formula	space group	method	mean atomic volume [Å³ per atom]
ordered Sc₀.₂₅Ga₀.₂₅Al₀.₅N	Pm, no. 6	DFT-r2SCAN	11.6
Na2CuBr3	P-3m1	PBE+D3(BJ)	23.1